## PbCdSiS4 (Ama2)
r²SCAN+rVV10 results
r2SCAN phonon thermal conductivity in the a direction at 300 K from Boltzmann transport theory: 0.49 W m⁻¹ K⁻¹
lattice thermal conductivity along the b axis at 300 K (BTE, r2SCAN): 0.56 W m⁻¹ K⁻¹
κL along c at 300 K (r2SCAN-BTE): 0.69 W m⁻¹ K⁻¹
r2SCAN BTE mean free path Λ50 at 50% thermal conductivity accumulation at 300 K: 13.6 nm
average lattice thermal conductivity κL at 300 K without isotope scattering (Boltzmann transport equation, r2SCAN): 0.58 W m⁻¹ K⁻¹
four-phonon scattering fraction for heat-carrying modes at 300 K from the Boltzmann transport equation with r2SCAN: 21.9 %

## α-GeTe (R3m)
HSEsol results
magnetic moment: 0.00 μB/atom

## Ag2AlBSe4 (I-4)
DD-r²SCANH with spin-orbit coupling results
bandgap difference (lowest direct − fundamental, DD-r2SCANH): 0.01 eV

## CdHg₂AgLiTe₄ (P-42m, tetragonal)
r²SCAN+rVV10 results
formation enthalpy: -0.35 eV per atom

## BaCaO₄ (P-1, triclinic)
DFT-r2SCAN results
formation enthalpy: -2.05 eV per atom

## Mg7Si2B10 (Pmn21)
r²SCAN, from the Fermi surface results
⟨ωp⟩: 3.97 eV

## FeThTe (F-43m), no spin
DFT-r2SCAN results
average volume per atom: 22.6 Å³ per atom

## HfSc₃Te₄(10-13) surface (P-3m1, trigonal)
DFT-r2SCAN results
γ_surf: 0.60 J m-2